Computed values

1. orthorhombic ordered Mg0.5Zn0.5O (Pmc2_1, #26), interstitial aluminum atom (Al_i), ordered alloy, elemental reference states for all atomic chemical potentials: rev-vdW-DF2 with HSE06 band edges (remark: a lower state may be missing; an unsure finite-size correction; not checked against measurements) defect formation energy E^f for a mid-gap Fermi level -1.62 eV, stable charge state q at midgap EF 3 e
2. monoclinic HfO2, pair made of sulfur on the oxygen site and tin on the hafnium site (SO–SnHf), charge 0, on the O site with 3 Hf at 2.04 to 2.14 Å, atom: Hf with 6 O at 2.04 to 2.28 Å and 1 S at 2.52 Å, 2.5 Å from the defect: HSE06 ΔSCF on r2SCAN geometries (remark: such values missed their lab check, which had only other elements; the frozen core may make Hf's shifts 10 to 20% too large) change in hafnium 4f binding energy from its perfect-crystal value -0.20 eV
3. hexagonal La2O3 (P-3m1, #164), silicon on the lanthanum site (SiLa), charge state -1, Cs symmetry: RPBE at r2SCAN's lattice (remark: the structure may be metastable in r2SCAN) mean separation of the defect's silicon atom from 2 neighbouring oxygen atoms 1.746 Å
4. zinc-blende GaAs (F-43m), As on Ga's site next to Ga on As's site, charge +1, spin 1/2, about Cs symmetry, nucleus: As with 3 As at 2.47 Å and 1 Ga at 2.52 Å, part of the defect, 2.52 Å from the atom with the most spin: r2SCAN on HSE06 geometries (remark: probably depends on the cell's size; sensitive to the k-mesh) CQ(⁷⁵As) -116 MHz, ∫(ρ↑ − ρ↓) dV over the atom's Voronoi cell 0.003 electrons
5. rock-salt MgO with 2 Li for Mg and 2 F for O in 16 formula units, lowest arrangement found, stress-free, space group Fmmm, pseudocubic axes a ≤ b ≤ c: PBEsol on r2SCAN+rVV10 geometries (remark: this method missed its lab check) electronic contribution to the permittivity along a 3.01, electronic dielectric constant ε∞ along b 3.02, optical permittivity ε∞ along c 3.02
6. gaseous Mn(CO), name: carbonylmanganese: binary-encounter-Bethe (BEB) theory on G0W0 levels//ωB97X-D3(BJ) (remark: not checked against measurements) electron-impact ionization rate constant (Maxwellian EEDF, Te = 2 eV) 1.1e-15 m³/s, electron-impact ionization rate constant (Maxwellian EEDF, Te = 3 eV) 5.2e-15 m³/s, electron-impact ionization rate constant (Maxwellian EEDF, Te = 5 eV) 2e-14 m³/s, electron-impact ionization rate constant (Maxwellian EEDF, Te = 10 eV) 7.2e-14 m³/s
7. O-vacancy defect in a-InGaZnO4 cooled at 270 K ps⁻¹, number of atoms: 168, sample index: 5: HISS (remark: a learned potential made the glass; not checked against measurements) depth of the thermodynamic transition level ε(+2/0) below the CBM, using the most stable site for each charge 0.50 eV
8. SiO2 on Si(110), added Cl atom (bonded to 1 Si at 2.01 Å; 4.9 Å into the amorphous SiO2 from the interface) at a Si dangling bond (backed by three O) with added Cl (charge 0; 4.6 Å into the amorphous SiO2 from the interface) in a stack: HSE06 ΔSCF (remark: atoms' shifts narrowly missed their lab check; one small model of the interface) Si-VBM-referenced Cl 2p3/2 binding energy Eb with single-line calibration to experiment 199.15 eV
9. wurtzite ZnO (P6_3mc, #186), pair made of nitrogen on the oxygen site and sodium on the zinc site (NO–NaZn), charge -1, spin 1/2, about C3v symmetry, nucleus: Na with 3 O at 2.16 to 2.17 Å and 1 N at 2.30 Å, part of the defect, 2.3 Å from the atom with the most spin: HSE06 ²³Na nuclear quadrupole coupling constant 4.50 MHz, electric field gradient asymmetry parameter 0.00, ∫(ρ↑ − ρ↓) dV over the atom's Voronoi cell 0.037 electrons, Ns↑ − Ns↓ in the atom's PAW sphere 0.005 electrons, atomic p spin population ρp (PAW sphere) 0.008 electrons
10. β-Si3N4(0001) with surface group densities of 6.0 nm⁻² for NH2 and 6.0 nm⁻² for NH, etch step (*N)2(*NH)Si(OCH3) + HF(g) → (*N)2(*NH)SiF + CH3OH(g) (HF replacing OCH3), lateral cell size: 1.50 nm²: rev-vdW-DF2//r2SCAN+rVV10 (remark: r2SCAN+rVV10 missed its lab check on barriers) intrinsic activation barrier (referenced to the adsorbed reactants) 1.93 eV
11. amorphous SiO2 with 4.1 OH/nm², band of the antisymmetric C-H stretch of CH3 bonded to N (the lower in wavenumber of 2 such; 2 modes per cell) at the reacting site before the step O-H* + (O)2Hf(C5H5)(NMe2)* → (O)3Hf(C5H5)* + HNMe2 (earlier: HfCp(NMe2)3 binds at O-H and loses NMe2 as HNMe2, then the grafted group loses NMe2 as HNMe2 to another O-H), slab model with a cell area of 1.5 nm²: r2SCAN+rVV10 (remark: one small patch, and a learned potential made the glass) average length of the bonds undergoing the stretching vibration 1.099 Å, longitudinal interatomic force constant (Cartesian IFC) of the bond 28.2 eV/Å²
12. cubic ordered Ga0.875Al0.125As (F-43m, #216), iridium on the gallium site (IrGa), ordered alloy, Wyckoff position 4a, coordinated by 4 As at an average distance of 2.46 Å: DD-RSH-CAM nearest-neighbour Ir–As distance, charge state +2 2.35 Å, displacement of Ir from the lattice site in charge state +2 0.06 Å, nearest-neighbour Ir–As distance, charge state +1 2.36 Å, displacement of Ir from the lattice site in charge state +1 0.01 Å, nearest-neighbour Ir–As distance, charge state 0 2.35 Å, displacement of Ir from the lattice site in charge state 0 0.17 Å